With PBEsol+DMFT, we obtain for technetium hexafluoride [#148] (pressure: 1 GPa) a largest lasting moment of a d shell in the paramagnet of 0.853 μB and a largest instantaneous moment of a d shell of 1.645 μB. With PBEsol+DMFT, we obtain for cubic perovskite TlMnCl3 [Pm-3m] a largest lasting moment of a d shell in the paramagnet of 4.843 μB and a largest instantaneous moment of a d shell of 4.858 μB. Calculations on In4Co [#72] with PBEsol+DMFT yield a largest lasting moment of a d shell in the paramagnet of 0.155 μB, a largest instantaneous moment of a d shell of 1.377 μB and a mass enhancement of the quasiparticles of 1.218. With PBEsol+DMFT, we obtain for Ti3InN [#221] (under biaxial strain of +1% in the (001) plane) a largest lasting moment of a d shell in the paramagnet of 0.274 μB, a largest instantaneous moment of a d shell of 1.629 μB and a mass enhancement of the quasiparticles of 1.349. Calculations on orthorhombic strontium molybdate(IV) (uniaxial strain ε = +0.75% along [001]) with PBEsol+DMFT yield a largest lasting moment of a d shell in the paramagnet of 0.453 μB, a largest instantaneous moment of a d shell of 1.754 μB and a mass enhancement of the quasiparticles of 1.476. Calculations on Rb2AgRhF6 [#225] with PBEsol+DMFT yield a largest lasting moment of a d shell in the paramagnet of 0.013 μB and a largest instantaneous moment of a d shell of 0.812 μB. With PBEsol+DMFT, we obtain for Fe5GaSn2 [#123] a largest lasting moment of a d shell in the paramagnet of 2.498 μB and a largest instantaneous moment of a d shell of 2.699 μB. Calculations on Ca2MnSbO6 [#12] (sheared by +2.4% between the [001] and [010] axes) with PBEsol+DMFT (remark: not the ground state) yield a largest lasting moment of a d shell in the paramagnet of 3.893 μB and a largest instantaneous moment of a d shell of 3.972 μB. Calculations on TaPd [#129] with PBEsol+DMFT yield a largest lasting moment of a d shell in the paramagnet of 0.025 μB, a largest instantaneous moment of a d shell of 0.820 μB and a mass enhancement of the quasiparticles of 1.008. With PBEsol+DMFT, we obtain for V2ReS3Se3 [#8] (using the Mo2ReS3Se3 cell parameters) a largest lasting moment of a d shell in the paramagnet of 0.407 μB, a largest instantaneous moment of a d shell of 1.827 μB and a mass enhancement of the quasiparticles of 1.433. With PBEsol+DMFT, we obtain for Al4Co5 [#139] (using the Fe4Co5 cell parameters) a largest lasting moment of a d shell in the paramagnet of 0.506 μB, a largest instantaneous moment of a d shell of 1.469 μB and a mass enhancement of the quasiparticles of 1.974. Calculations on Ba2Fe2O5 [P4/mmm] with PBEsol+DMFT (remark: not the ground state) yield a largest lasting moment of a d shell in the paramagnet of 4.631 μB and a largest instantaneous moment of a d shell of 4.666 μB.